ZnW2Cu12 in C2/m; HSE06 (remark: doubtful: it includes the strain energy of another functional's geometry); mixing enthalpy with respect to R-3m WCu4 and R-3m ZnCu4: 7.692 meV per atom